Calculations on a (112̄0) slab of ZrNiGe in P6₃mc, hexagonal (8.1 Å film) with hybrid DFT (HSE06) (remark: doubtful: it includes the strain energy of another functional's geometry) yield a surface energy per unit area of 2.25 J m⁻².
Calculations on Au₄In in I4/m, tetragonal with DFT (PBEsol) yield a density of states within about 0.2 eV of the Fermi energy of 0.296 states/eV per atom.
Calculations on a (112̄0) slab of Si₃CGe₂ in P3m1, trigonal (7.3 Å film) with rev-vdW-DF2 (remark: doubtful: it includes the strain energy of another functional's geometry) yield a surface energy per unit area of 0.72 J m⁻².
With PET-MAD-S 1.6 (machine-learned potential), we obtain for MgTaOs₂ in P4/mmm, tetragonal a G_Hill of 100.8 GPa, a modulus of elasticity (Hill average) of 252.8 GPa, an elastic modulus C11 of 353.4 GPa, an elastic modulus C12 of 124.4 GPa, an elastic modulus C13 of 91.62 GPa and an elastic modulus C33 of 251.0 GPa.
Calculations on P substituting for Te in CsTe in Pbam (1 in 16) with hybrid DFT (HSE06) yield a calculated largest Eg near the Fermi energy of 1.065 eV, a calculated HOMO-LUMO gap of 1.065 eV, a total spin magnetic moment of the cell of 1 Bohr magnetons and a maximum site-projected spin moment of 0.425 Bohr magnetons.
Calculations on Mo₆Ag in Fmmm, orthorhombic with BEEF-vdW (remark: doubtful: it includes the strain energy of another functional's geometry) yield an enthalpy of formation of 0.15 eV/atom.
Calculations on a (010) slab of MnVSb₂O₈ in Cmmm, orthorhombic (9.8 Å film) with DFT (r2SCAN) yield an average nearest-neighbour interatomic distance of 1.956 angstrom, a film thickness measured between the outermost atomic centers of 9.114 angstrom and a shortest nearest-neighbor distance of 1.871 angstrom.
Calculations on InAlS₂ in Pnma, orthorhombic with hybrid DFT (HSE06) yield an effective mass of electrons of 0.27 m0.
With DFT (PBEsol), we obtain for Fe₄Pt₄Ni₅ in P1̄, triclinic a density of states within about 0.4 eV of the Fermi energy of 0.911 states/eV per atom, a spin polarization around the Fermi energy of -47.06 % and a maximum site-projected spin moment of 2.929 Bohr magnetons.
With mBEEF, we obtain for a (001) slab of CoNi₄ in I4/m, tetragonal (6.9 Å film) a density of states within about 0.2 eV of the Fermi energy of 0.682 states/eV per atom, a spin polarization around the Fermi energy of -59.16 % and a maximum site-projected spin moment of 2.019 Bohr magnetons.
Calculations on the (010) surface of Pb3SeTe2 in C2/c (20.2 Å film) with HISS yield a conduction band minimum below the vacuum level of 4.01 eV.
With DFT (PBEsol), we obtain for V₈Sn in I4/mmm, tetragonal a cell volume per atom of 13.9 Å³ per atom.